Computed values

Calculations on a C atom (in C3H10HfNO2; bonded to 3 H and N) of the adsorbed product of the step O-Hf(NEtMe)2(OH)* + H2O → O-Hf(NEtMe)(OH)2* + HNEtMe (earlier: Hf(NEtMe)4 binds at O-H and loses NEtMe as HNEtMe, then H2O replaces the grafted group's NEtMe with OH, releasing HNEtMe) on hydroxylated α-cristobalite SiO<sub>2</sub>(101) (single silanols, 4.9 OH/nm²) (surface coverage 0.61 nm⁻²) with HSE06 ΔSCF on r2SCAN+rVV10 geometries (remark: not checked against measurements; the product may have lower forms) yield a change in C 1s binding energy from its value for C bonded to 3 H and one N in tetrakis(ethylmethylamido)hafnium(IV) vapour of 0.51 eV.
With RPBE ΔSCF on r2SCAN+rVV10 geometries, we obtain for a C atom (bonded to H, C and N, and to Ru of the surface; one of 2 alike) of intact adsorbed 1,3-dimethylimidazol-2-ylidene on clean Ru(0001) (surface coverage 0.99 nm⁻²) (remark: not checked against measurements) a core-level C 1s binding-energy shift (relative to C bonded to H, C and N in gaseous IMe, after adding the adsorbate-free surface's work function) of -0.65 eV.